Task: estimate the PBEsol+D3(BJ) result for Hg3SSe2 (space group I-4m2).
Answer: ΔEf -0.19 eV atom⁻¹

Q: What does HSE06 give for tetragonal HfIr2Zn (space group P4/mmm, tetragonal)?
A: The theoretical bandgap energy is 0.00 eV.

Q: What does LDA give for trigonal PbRuTeO6 (space group P312, trigonal) (at 5 gigapascals)?
A: The net magnetic moment μ is 0.22 μB per atom.

Q: What does OFR2 give for tetragonal V3Rh2Pt (space group P4/mmm, tetragonal)?
A: The electronic density of states near the Fermi level (within about 0.2 eV) is 1.016 states/eV per atom.

Q: What does HSE06 give for cubic CdRhNiSn (space group F-43m, cubic)?
A: The theoretical bandgap energy is 0.00 eV.

Task: estimate the GW (G0W0@HSE06) result for calcite CaCO3 (space group R-3c) (+1.5% biaxial strain in the (10-10) plane).
Answer: theoretical bandgap energy 8.57 eV

Q: What does PET-OMAD-S (machine-learned potential) give for BaSrCdAs2 (space group Cmc21)?
A: The bulk modulus K is 39 GPa.

Task: estimate the HSE06 result for monoclinic SnF2 (space group C2/m, monoclinic).
Answer: theoretical bandgap energy 3.08 eV

Q: What does PBEsol give for NaKPdC2 (space group P3m1) (remark: doubtful)?
A: The orientationally averaged electronic relative permittivity εr,∞ is 6.691 and the orientationally averaged refractive index in the long-wavelength limit is 2.587.

Task: estimate the GFN1-xTB (tight binding) result for tetragonal Ag4Cl3Br (space group I-42m, tetragonal) (uniaxially strained by +1.5% along [001]).
Answer: cell volume per atom 28.7 Å³/atom

Q: What does AM05 give for orthorhombic Mn2Fe3 (space group Fmmm, orthorhombic)?
A: The electronic density of states near the Fermi level (within about 0.2 eV) is 1.319 states/eV per atom, the spin polarisation of the electronic states near the Fermi level is 46.88 % and the largest single-site spin moment (m_max) is 2.212 μB.

Task: estimate the MACE-MPA-0 (machine-learned potential) result for Fe2AlSi (space group P4/mmm).
Answer: Voigt–Reuss–Hill shear modulus 129.3 GPa, isotropic Young's modulus in the Voigt–Reuss–Hill (VRH) scheme 325.7 GPa, C11 367.4 GPa, C12 151.5 GPa, C13 159.6 GPa and C33 356.1 GPa

Task: estimate the HSE06 result for monoclinic YAgSe2 (space group P2/m, monoclinic).
Answer: theoretical direct band gap 2.550 eV

Q: What does PET-OMat-S (machine-learned potential) give for epsilon-W2C?
A: The cell volume per atom is 12.7 Å³/atom.

Task: estimate the PBEsol+DMFT result for tetragonal Hf3TiRh2 (space group P4mm, tetragonal).
Answer: largest long-lived d-shell local moment in the paramagnetic state 0.098 μB, largest instantaneous d-electron local moment 1.609 μB and quasiparticle mass enhancement 1.087

Task: estimate the HSE06 result for Cd2Si2P3As (space group C2).
Answer: theoretical direct band gap 1.933 eV